Task: estimate the ωB97M-V//PBE0-D3(BJ) result for the gas-phase reaction Hf(MeCp)2Me(OMe) + NH3 → Hf(MeCp)2(NH2)(OMe) + CH4 (remark: not checked against measurements; the barrier from the reactants' complex may be much higher).
Answer: activation enthalpy at 298 K (one step, from separated reactants) 99.9 kJ/mol, Gibbs energy of activation at 298 K and 1 bar (one step, from separated reactants) 150 kJ/mol, Gibbs energy of activation at 500 K and 1 bar (one step, from separated reactants) 183 kJ/mol and Gibbs energy of activation at 700 K and 1 bar (one step, from separated reactants) 214 kJ/mol

Q: What does DD-RSH-CAM give for Au on a lattice site in c-elemental silicon?
A: The distance from the Au atom to its nearest neighbour, Si (charge +1) is 2.40 Å, the displacement of the Au atom from the lattice site (charge +1) is 0.18 Å, the distance from the Au atom to its nearest neighbour, Si (charge 0) is 2.38 Å, the displacement of the Au atom from the lattice site (charge 0) is 0.15 Å, the distance from the Au atom to its nearest neighbour, Si (charge -1) is 2.37 Å and the displacement of the Au atom from the lattice site (charge -1) is 0.11 Å.

Q: What does ωB97M-V//r2SCAN+rVV10 give for the reaction Al(py)* + pyridine(g) → Al(py)2* (py = pyridine) at a top Al atom (originally bonded to 3 F and 3 O) on surface-fluorinated α-Al<sub>2</sub>O<sub>3</sub>(0001), 10.2 F nm⁻² (in a rebuilt form of the surface, 1.37 nm² cell) (remark: not checked against measurements; a state may be metastable; the starting site has a lower form; the surface has many rebuilt forms, and lower ones may exist)?
A: The reaction energy of the ligand's uptake is -0.89 eV.

Task: estimate the HSE06 on r2SCAN+rVV10 geometries result for wurtzite GaN with Y on 8.33% of the cation sites ((0001) film at +3% biaxial strain, one quasi-random Ga44Y4N48 cell) (remark: this method missed its lab check).
Answer: computed band gap (counting any defect levels) 2.76 eV

Q: What does PBEsol ΔSCF on r2SCAN+rVV10 geometries give for a surface Ti atom (bonded to 6 Si, and to O and N of the adsorbate; 0.1 Å above the adsorbate-free surface's top heavy atom) beside intact adsorbed NO on bare (001) surface of C54-TiSi<sub>2</sub> (coverage 0.64 per nm²) (remark: its lab check passed, but had no case like this; the thin slab distorts; the surface is metastable, as it has a lower form; its calibration, in a metal, may not carry over; at best metastable, as a reacted form is lower)?
A: The core-level Ti 2p3/2 binding energy (from the Fermi level, calibrated to one measured line) is 454.14 eV.

Task: estimate the r2SCAN with half a core hole result for an O atom (neighbours Ga at 1.90 Å (which has 4 O), In at 2.20 Å (7 O), In at 2.21 Å (6 O), In at 2.57 Å (6 O); 3.27 Å from the defect) at an O vacancy (charge 0; the missing O was bonded to 2 Ga and 1 Zn; nearest metals Ga at 1.4 Å, Zn at 1.4 Å, Ga at 2.1 Å, Zn at 3.5 Å and Zn at 3.6 Å) in non-crystalline InGaZnO<sub>4</sub> formed by cooling at 3 kelvin per picosecond (1 eV broadening, energy scale calibrated to ZnO's measured peak) (remark: not checked against measurements; a learned potential made the glass).
Answer: peak cross-section of the O K-edge absorption (1st of 2 peaks) 1.10 Mb and peak cross-section of the O K-edge absorption (2nd of 2 peaks) 1.26 Mb

Q: What does GGA-PBEsol give for perovskite SrTiO3 with 7 Zr for Ti in 8 formula units (one quasi-random cell, stress-free, space group P-1, pseudocubic axes a ≤ b ≤ c, single domain at 0 K and fixed strain) (remark: not checked against measurements; omits the quantum motion that keeps real SrTiO3 non-polar)?
A: The permittivity between fields of ±1 MV/cm (along b) is 69.9, the polarization induced by 1 MV/cm (along b) is 6.10 μC/cm² and the energy density stored at 1 MV/cm (along b) is 2.68 J/cm³.

Task: estimate the HSE06 + transition-state theory with a kT/h prefactor result for a near-interface N-Si2 dangling bond in the Si<sub>4</sub>O<sub>5</sub>N<sub>2</sub>/Si(001) system (4.6 Å into the amorphous Si4O5N2 from interface 2, total charge 0, reaction: N-H + H′2 → N-H′ + HH′) (remark: one path at one site in one model; the reactants have a lower arrangement; not checked against measurements).
Answer: log10 of the zero-point-corrected forward rate per second (at 125 °C) -25.8 and log10 of the zero-point-corrected forward rate per second (at 400 °C) -9.7

Task: estimate the LAK on r2SCAN geometries result for an O atom (neighbours Ga at 1.85 Å (which has 4 O), Ga at 1.88 Å (3 O), In at 2.12 Å (5 O); 3.18 Å from the defect) at an O vacancy (charge +1; the missing O was bonded to 2 Ga and 1 Zn; nearest metals Ga at 1.8 Å, Zn at 2.1 Å, Ga at 2.2 Å, Zn at 2.8 Å and Ga at 3.2 Å) in amorphous In-Ga-Zn oxide (In:Ga:Zn = 2:3:1) (remark: a learned potential made the glass; it may ionize in a larger cell; this form is never the stable one in HSE06).
Answer: net s spin on the atom (in its PAW sphere) 0.010 electrons and net p spin on the atom (in its PAW sphere) 0.044 electrons

Q: What does r2SCAN+rVV10 give for the band of the symmetric N-H stretch of weakly hydrogen-bonded NH2 bonded to Si (the higher in wavenumber of 2 such; 2 modes per cell) at the reacting site before the step N-H* + Hf(NEtMe)4 → N-Hf(NEtMe)3* + HNEtMe on α-cristobalite SiO<sub>2</sub>(101) surface with 4.9 NH<sub>2</sub>/nm² (1.6 nm² cell) (remark: not checked against measurements; one of several forms of this termination)?
A: The infrared intensity (per cell, field normal to the surface) is 1.5 km/mol.

Task: estimate the rev-vdW-DF2 result for decomposition of adsorbed CH<sub>3</sub>CH to adsorbed CH<sub>3</sub> and adsorbed CH on the Mo(111) surface (remark: not checked against measurements).
Answer: reaction energy (each species adsorbed separately) -0.57 eV

Q: What does r2SCAN+rVV10 give for one NO molecule in hydrogenated amorphous silicon carbonitride (SiCN:H) with 21% H (modelled as Si46N32C26H28) (at one cell's lowest site, centred 2.16 Å from the nearest atom of the undisturbed glass, closest contact O to H 2.21 Å) (remark: not checked against measurements; the glass is a bond-switching model; the search can miss sites where the gas takes an electron or reacts; for the intact gas, which may also react with the glass)?
A: The solution energy (from the free gas, negative if bound) is -0.16 eV and the zero-point correction to the solution energy is 0.04 eV.

Q: What does r²SCAN give for migration of the S interstitial in monoclinic ordered Hf<sub>0.5</sub>Zr<sub>0.5</sub>O<sub>2</sub> (Pc) (an ordered alloy, path: the lowest for long-range travel along one line, charge +2) (remark: not checked against measurements)?
A: The migration barrier is 1.39 eV.

Q: What does ωB97M-V//PBE0-D3(BJ) give for the gas-phase reaction Si(CF3)(NMe2)3 → Si(NMe2)3 + CF3?
A: The bond dissociation enthalpy at 298 K is 404.6 kJ/mol, the Gibbs energy of reaction at 298 K and 1 bar is 348 kJ/mol, the Gibbs energy of reaction at 500 K and 1 bar is 308 kJ/mol and the Gibbs energy of reaction at 700 K and 1 bar is 270 kJ/mol.

Q: What does LC-ωPBE-D3(BJ)/SMD//B3LYP-D4 give for hydrolysis of the Si–Ge bond in the SiGe cluster model SiH(GeH<sub>3</sub>)<sub>2</sub>-GeH<sub>3</sub> by H2O in aqueous solution (3 further explicit waters, in pure water, associative path) (remark: this method missed its lab check)?
A: The Gibbs energy of the reactant complex relative to the separated reactants (25 °C) is 19.0 kJ/mol, the Gibbs energy of the first intermediate relative to the separated reactants (adduct, 25 °C) is 126.2 kJ/mol, the Gibbs energy of the second intermediate relative to the separated reactants (with the bond broken and a new group on the center, 25 °C) is 120.8 kJ/mol, the Gibbs energy of the third transition state relative to the separated reactants (2 H transfers, 25 °C) is 120.8 kJ/mol and the Gibbs energy of the product complex relative to the separated reactants (25 °C) is -19.3 kJ/mol.

Q: What does RPBE//rev-vdW-DF2 give for the reaction Al(C2H5)2(EtCp)* → Al(C2H5)(EtCp)* + C2H5* on Al/Ir-terminated IrAl(110)?
A: The activation barrier from the adsorbed reactant is 0.47 eV and the energy of the transition state relative to the gas-phase reactant is -0.49 eV.

Q: What does HSE give for Hf-site Si complexed with a vacant O site in monoclinic hafnium dioxide (charge +1, spin 1/2, on the O site with 3 Hf at a mean 2.08 Å, about C1 symmetry, nucleus: Hf with 6 O at 2.02 to 2.24 Å, with the most spin) (remark: hardly checked against measurements for such a metal; this charge is never the stable one; the orbital term is left out, and may be large; the isotropic part lacks core polarization)?
A: The principal ¹⁷⁷Hf hyperfine value (smallest in size) is 233 MHz, the principal ¹⁷⁷Hf hyperfine value (middle in size) is 238 MHz and the principal ¹⁷⁷Hf hyperfine value (largest in size) is 282 MHz.

Q: What does DD-PBE0 on r2SCAN geometries give for a single Ir atom inserted into an amorphous SiCN:H network with 39 at.% H (mean over cells' lowest sites) (remark: not checked against measurements; the glass is a bond-switching model)?
A: The transition level above valence band (+3/+1) is 0.69 eV, the transition level above valence band (+1/0) is 2.85 eV and the transition level above valence band (0/-1) is 3.16 eV.

Task: estimate the ωB97M-V/SMD//B3LYP-D4 with no outer waters result for aqueous-phase [TeO(C<sub>2</sub>O<sub>4</sub>)(OH)<sub>3</sub>]− (distorted octahedral, singlet, ligand bound by 2 carboxyl O; ligand, in any protonation state: oxalate).
Answer: HOMO energy -10.585 eV, LUMO energy (may be a diffuse state) -0.659 eV, continuum solvation energy -264.3 kJ/mol and dipole moment (about the center of mass) 7.85 D

Q: What does HSE give for As in an interstitial position in monoclinic tetraboron carbide (Cm) (remark: the guest may have taken a host atom's site)?
A: The distance from the As atom to its nearest neighbour, B (charge +3) is 1.89 Å and the distance from the As atom to its nearest neighbour, B (charge +1) is 1.87 Å.

Q: What does r2SCAN+rVV10 + harmonic transition-state theory on rescaled r2SCAN geometries and vibrations give for migration of the S interstitial in tetragonal copper dialuminide (I4/mcm) (in the fastest direction, along [001], under 1 bar each of H2S and H2, as if the solution stayed dilute and no compound formed) (remark: not checked against measurements)?
A: The log10 of the permeability in atoms/(m s) (100 °C) is -3.2, the log10 of the permeability in atoms/(m s) (400 °C) is 7.1 and the log10 of the permeability in atoms/(m s) (800 °C) is 12.0.

Q: What does HSE give for orthorhombic In<sub>2</sub>PtCa (Cmcm) (r2SCAN structure, axes a < c < b)?
A: The product ρλ of resistivity and mean free path (constant mean free path, along a) is 15.1 ×10⁻¹⁶ Ω m², the product ρλ of resistivity and mean free path (constant mean free path, along b) is 21.7 ×10⁻¹⁶ Ω m², the product ρλ of resistivity and mean free path (constant mean free path, along c) is 12.0 ×10⁻¹⁶ Ω m² and the product ρλ of resistivity and mean free path (constant mean free path, from the conductivity's mean over directions) is 15.3 ×10⁻¹⁶ Ω m².

Task: estimate the B2GP-PLYP-D3(BJ)//ωB97X-D3(BJ) result for the gas-phase dissociative ionization e⁻ + SnH2(py) → SnH(py) + H⁺ + 2 e⁻ (py: pyridine) (remark: not checked against measurements).
Answer: thermochemical threshold energy at 0 K 16.20 eV

Q: What does RPBE on r2SCAN geometries give for substitutional rhodium on an zirconium site in a-Ni<sub>50</sub>Zr<sub>50</sub> (mean over sites) (remark: the same calculation in r2SCAN missed its lab check; a learned potential made the glass; only 1 site gave a value; sites were chosen for an easy hop of the host's atom)?
A: The activation energy of the vacancy hop relative to Zr's own (barrier difference less binding) is 0.76 eV.